Computed values

## BaPH (space group R3m)
DFT (PBEsol) results
calculated band gap: 0.6 eV

## NiSiTa (space group F-43m), -1% (001) biaxial strain
DFT (PBEsol) results
volume: 15 Å³ per atom